DFT results

compound	space group	case	functional	result
MgTl2Cl4	C2/m	(100) surface, 11.6 Å film	r2SCAN meta-GGA	ionization potential (IP) 6.61 eV
Al<sub>8</sub>N<sub>4</sub>P<sub>2</sub>SbAs	Pm	-	TM	density of electronic states g(E) within roughly 0.4 eV on either side of the Fermi level 0.184 states/eV per atom
Sc2Ni3Si	P63/mmc	neutral Sc vacancy, 36-atom cell	r2SCAN meta-GGA	average displacement of first-nearest-neighbor atoms away from the defect site -0.052 Å; max. displacement of host atoms 0.515 Å
NiPd3Pt4Sn4	Cm	-	r2SCAN meta-GGA	density of electronic states g(E) within roughly 0.4 eV on either side of the Fermi level 0.312 states/eV per atom